Calculated properties

| compound | symmetry | case | method | remark | result | measured |
|---|---|---|---|---|---|---|
| ZrO2 | - | (001) film, about 8 Å thick | DFT-HSE06 | - | ionization energy 8.17 eV | - |
| (0001) α-quartz SiO2 surface | P3221, trigonal | 9.1 Å film | HSE06@PBE | - | ionization energy 9.76 eV | SiO2 (amorphous): ionisation energy 9.4 eV |
| Sr2ZrTiO6 | Fm-3m, cubic | - | DFT-PBEsol | - | mean electronic relative permittivity 5.347; long-wavelength refractive index (mean over directions) 2.312; birefringence (extraordinary less ordinary index) 0.000 | - |
| Pb4SnSe4Te | R3m | (11-20) surface, 4.3 Å film | DFT-HSE06 | - | electron affinity 3.14 eV | - |
| zinc-blende GaSb | F-43m | (110) surface, 11.0 Å film | DFT-PBE | - | ionization energy 4.50 eV | ionisation energy 4.76 eV (single crystal, (110) face, photoelectric threshold) |
| SiMoN2 | P3m1 | Sn substituting for Si, 11.1% Sn | DFT-PBE | - | density of states within about 0.4 eV of the Fermi level 0.149 states/eV per atom | - |
| Ta2NbC3 | P-3m1, trigonal | molybdenum incorporated on the tantalum sublattice, 1 in 8 | DFT-PBEsol | - | lattice constant a 3.138 Å; lattice constant c 7.683 Å; mean distance from the doped site to its 6 nearest neighbours 2.221 Å; change in volume per atom -0.563 % | - |
| ZrSn3Se8 | P-3m1 | - | optB88-vdW | - | energy of formation -0.53 eV/atom | - |
| 9R Li | R-3m, rhombohedral | neutral lattice vacancy (site 1 of 2), 48-atom cell, from the pure elements | DFT-PBEsol | - | defect formation energy 0.66 eV | - |
| ZrCuSi2 | P4/nmm | Hf substituting for Zr, 25% Hf | BLYP | - | density of states within about 0.4 eV of the Fermi level 0.401 states/eV per atom | - |
| NbWO4 | P-6m2, hexagonal | under +1.5% of biaxial strain in the (0001) plane | PBE+D3(BJ) | - | lattice constant a 2.935 Å; lattice constant c 9.794 Å | - |
| CdInAlO4 | Imma, orthorhombic | neutral aluminum interstitial, 28-atom cell, from the pure elements | LAK | doubtful: it includes the strain energy of another functional's geometry | defect formation energy 2.62 eV | - |